InGaZnO₄ (amorphous, low density, 5.24 g/cm³), O atom (bonded to 2 In and 2 Zn; 3.16 Å from the defect) at an O vacancy (charge 0; the missing O was bonded to 2 Ga and 1 Zn; nearest metals Ga at 1.4 Å, Ga at 1.6 Å, Zn at 2.2 Å, Ga at 3.3 Å and In at 3.3 Å) | LAK on r2SCAN geometries (remark: such values missed their lab check; a learned potential made the glass) | C_Q (e²qQ/h) of ¹⁷O -1.45 MHz